Computed values

[rev-vdW-DF2] PtSeS in Pm, Pm-type order, 46% pairs of dissimilar atoms: energy relative to the P2/m order with 67% unlike pairs = 5.345 meV/atom